Calculated properties

We ran PBEsol on HSE06 geometries on a S dopant on an O site in ZnGaInO4 (space group P2/m) (Ga and Zn ordered in rows, charge +1, spin 1/2, on the O site with 2 Ga and 2 Zn at a mean 2.03 Å, about Cs symmetry, nucleus: In with 6 O at 2.12 to 2.26 Å, 3.38 Å from the atom with the most spin) (remark: this charge is never the stable one; the isotropic part lacks core polarization) and found that its indium-115 isotropic HFC constant is -13.7 MHz and its b(¹¹⁵In) (A∥ = a + 2b) is -0.26 MHz.